Calculated properties

Bi2Sn2Ni3(001) slab (C2/m), 5.2 Å film; PBEsol; surface energy: 0.38 J/m²
elemental tantalum (Ta) (Im-3m), (110) surface plane, 16.3 Å film; EAM (force field); surface energy: 1.76 J/m²; vs expt.: Ta (bcc, Im-3m): mean surface energy 2.9 J/m² (best value, extrapolated to 0 K)
scheelite hafnium germanate(001) slab, 10.6 Å film; MACE-MPA-0 (machine-learned potential); surface energy: 0.89 J/m²
Cu5Pt(10-10) slab (P-3m1), 4.5 Å film; r²SCAN (remark: doubtful: it includes the strain energy of another functional's geometry); surface energy: 1.75 J/m²
Pt3Se2Te4(010) slab (Cm), 7.9 Å film; PBE; surface energy: 0.69 J/m²
Zn2SSe(11-20) slab (P3m1), 7.9 Å film; PBE; surface energy: 0.28 J/m²
Mo4Ti(110) slab (I4/m), 15.0 Å film; EAM (force field); surface energy: 2.60 J/m²
Nb5Te4(001) slab (I4/m), 5.4 Å film; PBEsol; surface energy: 1.23 J/m²
BiNa3O4(100) slab (I-42m), 13.1 Å film; LDA (remark: doubtful: it includes the strain energy of another functional's geometry); surface energy: 0.87 J/m²
CoMnP(010) slab (Pnma), 3.4 Å film; r²SCAN (remark: doubtful: it includes the strain energy of another functional's geometry); surface energy: 2.12 J/m²
Al2NiPt(100) slab (Pmn21), 4.1 Å film; PET-OMat-S (machine-learned potential); surface energy: 1.59 J/m²
In2ScYN4(010) slab (C2/m), 8.4 Å film; PET-OMAD-S (machine-learned potential); surface energy: 2.06 J/m²
AuLa(110) slab (Pm-3m), 5.3 Å film; PBEsol; surface energy: 0.82 J/m²
gamma′-AlCo3(111) slab, 6.1 Å film; PBEsol; surface energy: 2.09 J/m²
AlGaAsSb(010) slab (Cm), 10.5 Å film; PBE; surface energy: 0.45 J/m²
hcp elemental iron(0001) slab (P63/mmc), 9.5 Å film; PBE (remark: doubtful); surface energy: 2.92 J/m²; vs expt.: Fe (Im-3m): mean surface energy 2.1 J/m² (generally measured just below the melting point)
In2Mg(010) slab (C2/m), 10.8 Å film; LDA (remark: doubtful: it includes the strain energy of another functional's geometry); surface energy: 0.73 J/m²
MnFe2 (Cmmm), (010) surface, 4.0 Å film; PBE (remark: doubtful); surface energy: 2.37 J/m²
wurtzite cadmium monosulfide(11-20) slab, 8.3 Å film; PBE+D3 (remark: doubtful: it includes the strain energy of another functional's geometry); surface energy: 0.53 J/m²
monoclinic HfO2 (P21/c), (010) surface, 5.2 Å film; RPBE (remark: doubtful: it includes the strain energy of another functional's geometry); surface energy: 2.23 J/m²
NiHfSi2(100) slab (Pmn21), 7.7 Å film; optB88-vdW (remark: doubtful: it includes the strain energy of another functional's geometry); surface energy: 1.40 J/m²
SnSiO4 (P21), (100) surface, 9.3 Å film; PBE; surface energy: 0.35 J/m²
GeSiO4(001) slab (P21/c), 7.1 Å film; PBE; surface energy: 1.34 J/m²
NiPt (R-3m), (10-10) surface, 4.7 Å film; PBE; surface energy: 1.87 J/m²